{"compound": "amorphous In-Ga-Zn oxide (In:Ga:Zn = 10:1:1)", "system": "O atom (bonded to 4 In; 3.66 Å from the defect) at interstitial H (charge -1; as a hydroxyl; nearest metals Ga at 2.4 Å, In at 2.4 Å, Zn at 2.6 Å, In at 2.8 Å and In at 3.1 Å)", "method": "r2SCAN", "remark": "not checked against measurements; a learned potential made the glass; metals trap two of the electrons, and in HSE06 such forms are almost never as stable as charge +1; includes a lasting rearrangement of the glass; without the cell's charged background, about 0.2 eV higher per unit of positive charge; with the core hole its sign may differ", "O 1s binding energy shift in the initial-state approximation, relative to the O mean in the pristine film [eV]": -0.32, "O 1s binding energy shift in the initial-state approximation, relative to the same atom without the defect [eV]": -0.06}
{"compound": "a-InGaZnO (In:Ga:Zn = 2:1:1)", "system": "O atom (bonded to 2 In and 2 Ga; 3.39 Å from the defect) at an O vacancy holding one H (charge +1; as H on metal; the missing O was bonded to 1 In, 1 Ga and 1 Zn; nearest metals Zn at 1.7 Å, In at 2.1 Å, Ga at 2.5 Å, Ga at 3.0 Å and Zn at 3.6 Å)", "method": "r2SCAN", "remark": "not checked against measurements; a learned potential made the glass; includes a lasting rearrangement of the glass; without the cell's charged background, about 0.2 eV higher per unit of positive charge; with the core hole its sign may differ", "O 1s binding energy shift in the initial-state approximation, relative to the O mean in the pristine film [eV]": 0.45, "O 1s binding energy shift in the initial-state approximation, relative to the same atom without the defect [eV]": 0.56}
{"compound": "a-InGaZnO (In:Ga:Zn = 4:2:3)", "system": "O atom (bonded to 2 In and 2 Zn; 3.59 Å from the defect) at an O vacancy holding two H (charge +2; as one H on metal and a hydroxyl; the missing O was bonded to 3 In; nearest metals In at 2.1 Å, In at 2.5 Å, Zn at 2.8 Å, In at 2.9 Å and Zn at 3.4 Å)", "method": "r2SCAN", "remark": "not checked against measurements; a learned potential made the glass; without the cell's charged background, about 0.2 eV higher per unit of positive charge; with the core hole its sign may differ", "O 1s binding energy shift in the initial-state approximation, relative to the O mean in the pristine film [eV]": 0.06, "O 1s binding energy shift in the initial-state approximation, relative to the same atom without the defect [eV]": 0.12}
{"compound": "a-InGaZnO (In:Ga:Zn = 1:2:1)", "system": "O atom (bonded to 2 Ga; to 3 Ga without the defect; 3.10 Å from the defect) at an O vacancy (charge +2; the missing O was bonded to 2 Ga and 1 Zn; nearest metals Zn at 2.1 Å, Ga at 2.7 Å, Ga at 2.9 Å, Ga at 3.3 Å and Ga at 3.3 Å)", "method": "r2SCAN", "remark": "not checked against measurements; a learned potential made the glass; includes a lasting rearrangement of the glass; without the cell's charged background, about 0.2 eV higher per unit of positive charge; with the core hole its sign may differ", "O 1s binding energy shift in the initial-state approximation, relative to the O mean in the pristine film [eV]": 0.14, "O 1s binding energy shift in the initial-state approximation, relative to the same atom without the defect [eV]": 0.36}
{"compound": "amorphous phase of InGaZnO₄ (3 K/ps quench)", "system": "O atom (bonded to 2 In; to 3 In without the defect; 2.92 Å from the defect) at an O vacancy (charge 0; the missing O was bonded to 1 In, 1 Ga and 1 Zn; nearest metals Ga at 1.5 Å, Zn at 1.8 Å, In at 1.8 Å, In at 3.4 Å and Zn at 3.4 Å)", "method": "r2SCAN", "remark": "not checked against measurements; a learned potential made the glass; with the core hole its sign may differ", "O 1s binding energy shift in the initial-state approximation, relative to the O mean in the pristine film [eV]": -0.86, "O 1s binding energy shift in the initial-state approximation, relative to the same atom without the defect [eV]": -0.15}
{"compound": "amorphous In-Ga-Zn oxide (In:Ga:Zn = 1:1:2)", "system": "O atom (bonded to 1 In and 2 Zn; 3.98 Å from the defect) at interstitial H (charge -1; as a hydroxyl; nearest metals Ga at 2.5 Å, In at 2.7 Å, Ga at 2.8 Å, In at 3.0 Å and Zn at 3.1 Å)", "method": "r2SCAN", "remark": "not checked against measurements; a learned potential made the glass; the structure isn't a minimum in HSE06; metals trap two of the electrons, and in HSE06 such forms are almost never as stable as charge +1; includes a lasting rearrangement of the glass; without the cell's charged background, about 0.2 eV higher per unit of positive charge; with the core hole its sign may differ", "O 1s binding energy shift in the initial-state approximation, relative to the O mean in the pristine film [eV]": -0.36, "O 1s binding energy shift in the initial-state approximation, relative to the same atom without the defect [eV]": -0.25}
{"compound": "amorphous Ga-Zn oxide (Ga:Zn = 1:1)", "system": "O atom (bonded to 1 Ga and 2 Zn; 2.97 Å from the defect) (the higher in shift of 2 such) at an O vacancy holding one H (charge +1; as H on metal; the missing O was bonded to 2 Ga and 2 Zn; nearest metals Zn at 1.8 Å, Zn at 2.0 Å, Ga at 2.5 Å, Zn at 3.0 Å and Ga at 3.0 Å)", "method": "r2SCAN", "remark": "not checked against measurements; a learned potential made the glass; without the cell's charged background, about 0.2 eV higher per unit of positive charge; with the core hole its sign may differ", "O 1s binding energy shift in the initial-state approximation, relative to the O mean in the pristine film [eV]": -0.21, "O 1s binding energy shift in the initial-state approximation, relative to the same atom without the defect [eV]": 0.17}
{"compound": "a-GaZnO (Ga:Zn = 5:1)", "system": "O atom (bonded to 3 Ga; 3.02 Å from the defect) at interstitial H (charge -1; as H on metal; nearest metals Zn at 1.7 Å, Ga at 1.7 Å, Zn at 3.1 Å, Ga at 3.2 Å and Zn at 3.2 Å)", "method": "r2SCAN", "remark": "not checked against measurements; a learned potential made the glass; usually not the lowest form at this charge; includes a lasting rearrangement of the glass; without the cell's charged background, about 0.2 eV higher per unit of positive charge; with the core hole its sign may differ", "O 1s binding energy shift in the initial-state approximation, relative to the O mean in the pristine film [eV]": 0.24, "O 1s binding energy shift in the initial-state approximation, relative to the same atom without the defect [eV]": -0.23}
{"compound": "a-InZnO (In:Zn = 1:2)", "system": "O atom (bonded to 1 In and 2 Zn; to 1 In and 3 Zn without the defect; 1.70 Å from the defect) at an O vacancy holding two H (charge +2; as one H on metal and a hydroxyl; the missing O was bonded to 2 In and 2 Zn; nearest metals Zn at 1.9 Å, In at 2.0 Å, In at 2.3 Å, Zn at 3.0 Å and Zn at 3.5 Å)", "method": "r2SCAN", "remark": "not checked against measurements; a learned potential made the glass; without the cell's charged background, about 0.2 eV higher per unit of positive charge; with the core hole its sign may differ", "O 1s binding energy shift in the initial-state approximation, relative to the O mean in the pristine film [eV]": -0.46, "O 1s binding energy shift in the initial-state approximation, relative to the same atom without the defect [eV]": -0.07}
{"compound": "amorphous In2O3", "system": "O atom (bonded to 3 In; 3.37 Å from the defect) at an O vacancy holding two H (charge 0; as two H on metals; the missing O was bonded to 4 In; nearest metals In at 2.0 Å, In at 2.1 Å, In at 2.9 Å, In at 3.2 Å and In at 3.6 Å)", "method": "r2SCAN", "remark": "not checked against measurements; a learned potential made the glass; the structure isn't a minimum in HSE06; with the core hole its sign may differ", "O 1s binding energy shift in the initial-state approximation, relative to the O mean in the pristine film [eV]": -0.25, "O 1s binding energy shift in the initial-state approximation, relative to the same atom without the defect [eV]": 0.24}
{"compound": "a-InGaO (In:Ga = 1:1)", "system": "O atom (bonded to 2 In and 1 Ga; 3.71 Å from the defect) at interstitial H (charge -1; as a hydroxyl; nearest metals Ga at 2.4 Å, Ga at 2.5 Å, Ga at 2.5 Å, Ga at 2.8 Å and In at 2.9 Å)", "method": "r2SCAN", "remark": "not checked against measurements; a learned potential made the glass; it may ionize in a larger cell; metals trap two of the electrons, and in HSE06 such forms are almost never as stable as charge +1; includes a lasting rearrangement of the glass; without the cell's charged background, about 0.2 eV higher per unit of positive charge; with the core hole its sign may differ", "O 1s binding energy shift in the initial-state approximation, relative to the O mean in the pristine film [eV]": -0.27, "O 1s binding energy shift in the initial-state approximation, relative to the same atom without the defect [eV]": 0.14}
{"compound": "a-InZnO (In:Zn = 1:5)", "system": "O atom (bonded to 1 In and 4 Zn; 3.38 Å from the defect) at an O vacancy (charge +2; the missing O was bonded to 4 Zn; nearest metals Zn at 1.9 Å, Zn at 2.0 Å, Zn at 2.1 Å, Zn at 2.5 Å and Zn at 2.9 Å)", "method": "r2SCAN", "remark": "not checked against measurements; a learned potential made the glass; without the cell's charged background, about 0.2 eV higher per unit of positive charge; with the core hole its sign may differ", "O 1s binding energy shift in the initial-state approximation, relative to the O mean in the pristine film [eV]": 0.23, "O 1s binding energy shift in the initial-state approximation, relative to the same atom without the defect [eV]": 0.17}
{"compound": "a-InGaZnO (In:Ga:Zn = 1:3:2)", "system": "O atom (bonded to 2 In and 1 Zn; 2.86 Å from the defect) at interstitial H (charge +1; as a hydroxyl; nearest metals Ga at 2.4 Å, Zn at 2.5 Å, Ga at 2.9 Å, In at 3.0 Å and In at 3.0 Å)", "method": "r2SCAN", "remark": "not checked against measurements; a learned potential made the glass; without the cell's charged background, about 0.2 eV higher per unit of positive charge; with the core hole its sign may differ", "O 1s binding energy shift in the initial-state approximation, relative to the O mean in the pristine film [eV]": 0.08, "O 1s binding energy shift in the initial-state approximation, relative to the same atom without the defect [eV]": 0.39}
{"compound": "a-InGaZnO (In:Ga:Zn = 2:1:2)", "system": "O atom (bonded to 2 In and 2 Zn; 3.71 Å from the defect) at interstitial H (charge +1; as a hydroxyl; nearest metals Ga at 2.3 Å, Ga at 2.5 Å, Zn at 2.7 Å, Ga at 3.3 Å and In at 3.3 Å)", "method": "r2SCAN", "remark": "not checked against measurements; a learned potential made the glass; includes a lasting rearrangement of the glass; without the cell's charged background, about 0.2 eV higher per unit of positive charge; with the core hole its sign may differ", "O 1s binding energy shift in the initial-state approximation, relative to the O mean in the pristine film [eV]": 0.46, "O 1s binding energy shift in the initial-state approximation, relative to the same atom without the defect [eV]": -0.01}
{"compound": "a-InZnO (In:Zn = 2:1)", "system": "O atom (bonded to 4 In; 3.23 Å from the defect) at interstitial H (charge -1; as a hydroxyl; nearest metals Zn at 2.6 Å, In at 2.7 Å, In at 2.8 Å, Zn at 2.9 Å and In at 3.1 Å)", "method": "r2SCAN", "remark": "not checked against measurements; a learned potential made the glass; it may ionize in a larger cell; metals trap two of the electrons, and in HSE06 such forms are almost never as stable as charge +1; without the cell's charged background, about 0.2 eV higher per unit of positive charge; with the core hole its sign may differ", "O 1s binding energy shift in the initial-state approximation, relative to the O mean in the pristine film [eV]": -0.17, "O 1s binding energy shift in the initial-state approximation, relative to the same atom without the defect [eV]": -0.45}
{"compound": "a-InGaO (In:Ga = 1:2)", "system": "interstitial H (charge +1)", "method": "r2SCAN", "remark": "not checked against measurements; a learned potential made the glass; without the cell's charged background, about 0.2 eV higher per unit of positive charge; with the core hole its sign may differ; some sites include a lasting rearrangement of the glass", "initial-state ΔEB(O 1s) (mean for non-hydroxyl O within 4 Å of the defect, referenced to the same atoms in the defect-free cell, averaged over 8 sites) [eV]": 0.08, "lowest of 8 per-site averages of the initial-state O 1s XPS binding energy shift for non-hydroxyl oxygen within 4 Å of the defect, with respect to the same atoms in its absence [eV]": -0.01, "ΔBE(O 1s) (initial state, with defect minus without for the same atoms, mean over non-OH O at r ≤ 4 Å from the defect, max over 8 sites) [eV]": 0.20}
{"compound": "a-InGaO (In:Ga = 3:1)", "system": "O atom (bonded to 2 In and 1 Ga; to 3 In and 1 Ga without the defect; 2.60 Å from the defect) at an O vacancy holding one H (charge +1; as H on metal; the missing O was bonded to 2 In and 1 Ga; nearest metals Ga at 1.8 Å, In at 2.6 Å, In at 2.6 Å, Ga at 2.9 Å and In at 3.6 Å)", "method": "r2SCAN", "remark": "not checked against measurements; a learned potential made the glass; without the cell's charged background, about 0.2 eV higher per unit of positive charge; with the core hole its sign may differ", "O 1s binding energy shift in the initial-state approximation, relative to the O mean in the pristine film [eV]": 0.29, "O 1s binding energy shift in the initial-state approximation, relative to the same atom without the defect [eV]": 0.01}
{"compound": "amorphous In-Ga-Zn oxide (In:Ga:Zn = 2:2:1)", "system": "O atom (bonded to 1 Ga and 2 Zn; 3.21 Å from the defect) at interstitial H (charge -1; as H on metal; nearest metals Zn at 1.8 Å, In at 1.8 Å, Ga at 2.5 Å, Ga at 3.1 Å and In at 3.2 Å)", "method": "r2SCAN", "remark": "not checked against measurements; a learned potential made the glass; usually not the lowest form at this charge; without the cell's charged background, about 0.2 eV higher per unit of positive charge; with the core hole its sign may differ", "O 1s binding energy shift in the initial-state approximation, relative to the O mean in the pristine film [eV]": -0.31, "O 1s binding energy shift in the initial-state approximation, relative to the same atom without the defect [eV]": -0.12}
{"compound": "a-InGaZnO (In:Ga:Zn = 5:1:6)", "system": "O atom (bonded to 1 In, 1 Ga and 1 Zn; 3.62 Å from the defect) at interstitial H (charge -1; as a hydroxyl; nearest metals Zn at 2.3 Å, In at 2.6 Å, In at 2.8 Å, Zn at 2.9 Å and In at 2.9 Å)", "method": "r2SCAN", "remark": "not checked against measurements; a learned potential made the glass; it may ionize in a larger cell; metals trap two of the electrons, and in HSE06 such forms are almost never as stable as charge +1; without the cell's charged background, about 0.2 eV higher per unit of positive charge; with the core hole its sign may differ", "O 1s binding energy shift in the initial-state approximation, relative to the O mean in the pristine film [eV]": 0.05, "O 1s binding energy shift in the initial-state approximation, relative to the same atom without the defect [eV]": 0.13}
{"compound": "a-GaZnO (Ga:Zn = 2:1)", "system": "O atom (bonded to 3 Ga; 2.22 Å from the defect) at an O vacancy (charge 0; the missing O was bonded to 3 Ga; nearest metals Ga at 1.4 Å, Ga at 1.6 Å, Ga at 2.3 Å, Zn at 3.2 Å and Ga at 3.3 Å)", "method": "r2SCAN", "remark": "not checked against measurements; a learned potential made the glass; with the core hole its sign may differ", "O 1s binding energy shift in the initial-state approximation, relative to the O mean in the pristine film [eV]": 0.25, "O 1s binding energy shift in the initial-state approximation, relative to the same atom without the defect [eV]": 0.37}
{"compound": "a-InGaZnO (In:Ga:Zn = 2:1:3)", "system": "O atom (bonded to 3 In and 1 Zn; 3.72 Å from the defect) at interstitial H (charge +1; as a hydroxyl; nearest metals Ga at 2.4 Å, In at 2.6 Å, In at 2.7 Å, In at 2.8 Å and In at 3.1 Å)", "method": "r2SCAN", "remark": "not checked against measurements; a learned potential made the glass; without the cell's charged background, about 0.2 eV higher per unit of positive charge; with the core hole its sign may differ", "O 1s binding energy shift in the initial-state approximation, relative to the O mean in the pristine film [eV]": 0.33, "O 1s binding energy shift in the initial-state approximation, relative to the same atom without the defect [eV]": 0.06}
{"compound": "glassy Ga₂O₃", "system": "O atom (bonded to 3 Ga; 3.37 Å from the defect) at an O vacancy (charge +2; the missing O was bonded to 3 Ga; nearest metals Ga at 2.4 Å, Ga at 2.5 Å, Ga at 2.6 Å, Ga at 3.5 Å and Ga at 3.5 Å)", "method": "r2SCAN", "remark": "not checked against measurements; a learned potential made the glass; includes a lasting rearrangement of the glass; without the cell's charged background, about 0.2 eV higher per unit of positive charge; with the core hole its sign may differ", "O 1s binding energy shift in the initial-state approximation, relative to the O mean in the pristine film [eV]": -0.36, "O 1s binding energy shift in the initial-state approximation, relative to the same atom without the defect [eV]": -0.01}
{"compound": "a-InGaZnO (In:Ga:Zn = 3:1:1)", "system": "O atom (bonded to 3 In and 1 Ga; 3.57 Å from the defect) at interstitial H (charge -1; as H on metal; nearest metals In at 1.8 Å, In at 2.2 Å, Ga at 2.6 Å, In at 2.8 Å and In at 3.4 Å)", "method": "r2SCAN", "remark": "not checked against measurements; a learned potential made the glass; usually not the lowest form at this charge; includes a lasting rearrangement of the glass; without the cell's charged background, about 0.2 eV higher per unit of positive charge; with the core hole its sign may differ", "O 1s binding energy shift in the initial-state approximation, relative to the O mean in the pristine film [eV]": 0.84, "O 1s binding energy shift in the initial-state approximation, relative to the same atom without the defect [eV]": -0.03}
{"compound": "a-InGaZnO (In:Ga:Zn = 3:1:2)", "system": "O atom (bonded to 3 In; 3.48 Å from the defect) at interstitial H (charge +1; as a hydroxyl; nearest metals Zn at 2.5 Å, Ga at 2.5 Å, In at 2.6 Å, In at 2.8 Å and In at 2.9 Å)", "method": "r2SCAN", "remark": "not checked against measurements; a learned potential made the glass; without the cell's charged background, about 0.2 eV higher per unit of positive charge; with the core hole its sign may differ", "O 1s binding energy shift in the initial-state approximation, relative to the O mean in the pristine film [eV]": -0.35, "O 1s binding energy shift in the initial-state approximation, relative to the same atom without the defect [eV]": 0.13}
{"compound": "a-InGaZnO (In:Ga:Zn = 5:1:3)", "system": "O atom (bonded to 1 In, 2 Ga and 1 Zn; 2.63 Å from the defect) at an O vacancy holding one H (charge +1; as H on metal; the missing O was bonded to 3 In and 1 Zn; nearest metals Zn at 1.8 Å, In at 2.2 Å, In at 2.3 Å, In at 2.5 Å and In at 3.6 Å)", "method": "r2SCAN", "remark": "not checked against measurements; a learned potential made the glass; without the cell's charged background, about 0.2 eV higher per unit of positive charge; with the core hole its sign may differ", "O 1s binding energy shift in the initial-state approximation, relative to the O mean in the pristine film [eV]": 1.14, "O 1s binding energy shift in the initial-state approximation, relative to the same atom without the defect [eV]": 0.37}
{"compound": "a-InGaZnO (In:Ga:Zn = 1:4:1)", "system": "O atom (bonded to 2 Ga and 1 Zn; 3.20 Å from the defect) at an O vacancy holding two H (charge +2; as one H on metal and a hydroxyl; the missing O was bonded to 3 Ga; nearest metals Ga at 1.8 Å, Ga at 2.4 Å, Ga at 2.8 Å, Ga at 2.9 Å and Ga at 3.1 Å)", "method": "r2SCAN", "remark": "not checked against measurements; a learned potential made the glass; without the cell's charged background, about 0.2 eV higher per unit of positive charge; with the core hole its sign may differ", "O 1s binding energy shift in the initial-state approximation, relative to the O mean in the pristine film [eV]": -0.19, "O 1s binding energy shift in the initial-state approximation, relative to the same atom without the defect [eV]": 0.26}
{"compound": "a-InZnO (In:Zn = 1:3)", "system": "O atom (bonded to 2 In and 2 Zn; 3.16 Å from the defect) at interstitial H (charge -1; as a hydroxyl; nearest metals Zn at 2.3 Å, Zn at 2.5 Å, Zn at 2.6 Å, In at 2.7 Å and Zn at 3.0 Å)", "method": "r2SCAN", "remark": "not checked against measurements; a learned potential made the glass; it may ionize in a larger cell; metals trap two of the electrons, and in HSE06 such forms are almost never as stable as charge +1; without the cell's charged background, about 0.2 eV higher per unit of positive charge; with the core hole its sign may differ", "O 1s binding energy shift in the initial-state approximation, relative to the O mean in the pristine film [eV]": 0.51, "O 1s binding energy shift in the initial-state approximation, relative to the same atom without the defect [eV]": 0.02}
{"compound": "a-InGaZnO (In:Ga:Zn = 4:1:1)", "system": "O atom (bonded to 3 In and 1 Zn; 3.21 Å from the defect) at interstitial H (charge -1; as H on metal; nearest metals Zn at 1.7 Å, In at 2.3 Å, In at 2.4 Å, In at 2.5 Å and In at 3.0 Å)", "method": "r2SCAN", "remark": "not checked against measurements; a learned potential made the glass; usually not the lowest form at this charge; includes a lasting rearrangement of the glass; without the cell's charged background, about 0.2 eV higher per unit of positive charge; with the core hole its sign may differ", "O 1s binding energy shift in the initial-state approximation, relative to the O mean in the pristine film [eV]": 0.10, "O 1s binding energy shift in the initial-state approximation, relative to the same atom without the defect [eV]": -0.18}